Computed values

## monoclinic ZrO2, germanium–fluorine complex (GeZr–FO), charge 0, spin 1/2, on the O site with 3 Zr at a mean 2.09 Å, about C1 symmetry, nucleus: Zr with 7 O at 2.06 to 2.28 Å, 3.74 Å from the atom with the most spin
r2SCAN on HSE06 geometries results
remark: this charge is never the stable one; the isotropic part lacks core polarization; in a test radical the isotropic part was over 25% off the all-electron value
axial hyperfine parameter b of ⁹¹Zr (defined by A∥ = a + 2b): -0.65 MHz